Within r²SCAN, fcc Ir(111) with 7.8 F atoms per nm², deposited at random and annealed (mean of 2 samples, 102 Å² surface cell) is found to have an average interfacial Ir-F bond length (added atoms to substrate) of 2.00 Å.